DFT results

r2SCAN meta-GGA run on Fe3S (I-4) finished: main component Vzz of the EFG tensor at S = 1.75 ×10²¹ V/m², asymmetry parameter η of the S EFG tensor = 0.75, size of the S NMR quadrupolar coupling CQ = 2.94 MHz, highest pure quadrupole resonance frequency of sulfur = 1.60 MHz